Calculated properties

According to DFT-r2SCAN, Bi solute in the Σ19 (331)/[1-10] symmetrical tilt grain boundary of fcc Cu (one solute atom per 1.11 nm²) (remark: not checked against measurements) has a ΔE<sub>seg</sub>,FS from substitutional bulk Cu, minimum-energy site on either fracture surface, negative if bound of -3.18 eV.